crystal & space group & case & theory & result \\
\hline
HfSe2SnTe2 & No. 156 & - & r²SCAN+rVV10 & density 6.807 g/cm³; mean distance to the nearest neighbour 2.773 Å; lattice constant a 3.914 Å; lattice constant c 13.06 Å; mean distance from the Sn site to its 6 nearest neighbours 2.820 Å \\
Al2InNP2 & No. 156 & pressurized to 16 GPa & PBE0 & calculated smallest direct gap 1.938 eV \\